DFT results

r2SCAN meta-GGA gives the La-Pt-Ag compound La4Pt3Ag [No. 25] a bulk modulus of 78 GPa. HSE06 hybrid DFT predicts that Cs2RbAg2F7 [I4/mmm] has a calculated band gap of 0.00 eV. r2SCAN meta-GGA gives the Ag-Au-Zn compound AgAu2Zn [No. 44] a permittivity at 633 nm (ε1) of -16 and a permittivity at 633 nm (ε2) of 4.8. r2SCAN meta-GGA gives magnesium iridium gallium boride (Mg2Ir5GaB2) [No. 127] a volume of 12.9 Å³/atom.